Computed values

hexagonal La2O3 (No. 164), N_O-V_La complex / r²SCAN (remark: N_O–v_La(+4) may not be converged) / metastable transition level ε(4+/3+) measured from the VBM 1.05 eV
SrNi2As2O8(01-15) surface (No. 148), outermost layer O, subsurface 2 O / r²SCAN+U / surface energy σ 0.8 J/m2
cubic Y2O3 (No. 206), Ge_Y-N_O complex / r²SCAN (remark: some electrons of Ge_Y–N_O(-3) may be the host's own; some electrons of Ge_Y(-2) may be the host's own) / pairing energy ((Ge_Y–N_O)′′′ from Ge_Y′′ + N_O′, positive = bound) 0.12 eV
wurtzite BeO (No. 186), Li_Be-V_Be complex / PBE0 (remark: Li_Be–v_Be can rearrange into a lower defect) / transition level ε(0/-) measured from the VBM 1.94 eV / transition level ε(-/2-) measured from the VBM 2.77 eV / transition level ε(2-/3-) measured from the VBM 3.73 eV
wolframite-type TaScO4, point defect Ta_Sc / DD-RSH-CAM / PL FWHM (300 K, hole capture, initial charge +1) 0.74 eV
Mn6YGe6 (No. 191), Ge_Mn–Mn_Ge double antisite, charge: 0 / r²SCAN / E_f (close antisite pair) 2.24 eV
Cr0.375W0.625Te2 (No. 194), randomly mixed alloy / r²SCAN+rVV10 / volume per atom 26 A^3/atom
ordered Hg0.25Cd0.75Se(100) surface (No. 215), outermost layer Hg (out of HgCd), subsurface 2 Se and, on the other side, outermost layer Cd (out of HgCd), subsurface 2 Se / r²SCAN+rVV10 / mean surface energy γ 0.42 J/m2 / average isotropic surface stress (positive = tensile) 0.2 N/m
SnAuCa(101) surface (No. 44), outermost layer half a plane of Ca, subsurface 2 Au / r²SCAN / work function 3.1 eV
AgScCr2O8 (I-4m2), Ag migration by the vacancy mechanism, charge: 1, path: the easiest / r²SCAN on a learned potential's paths / migration barrier Em 1.59 eV
Y7LaO12 (No. 15), neutral point defect V_La, La-rich / r²SCAN / unrelaxed formation energy E_f 14.59 eV / ΔM_tot 1 Bohr magnetons
LaAu3Ge (Cm), (11-1) surface, ending in Au over La / r²SCAN / work function 4.1 eV
V2Mg3O8(130) surface (No. 64), outermost layer O (out of MgO2), subsurface MgO (out of MgVO), half a plane of O, V (out of MgVO), O, MgO (out of MgO2) and O, from the bulk band edges / HSE06 / E_vac − E_VBM 9.5 eV
InSe (No. 12) / r²SCAN+rVV10 / E_exf per unit area 19.7 meV Å⁻² / E_exfol/atom 113 meV per atom / ionisation energy of the monolayer 5.68 eV / electron affinity of an isolated layer 3.61 eV
α-quartz SiO2 (No. 154), N_O-Cu_i complex / PBE0 / transition level ε(2+/+) measured from the VBM 1.08 eV / transition level ε(+/0) measured from the VBM 3.29 eV
V2O5 (No. 63), point defect Cl_O, 8f lattice site located at 0, 0.04, 0.12 / r²SCAN+rVV10 with HSE06 band edges / PL FWHM (300 K, hole capture, initial charge 0) 0.44 eV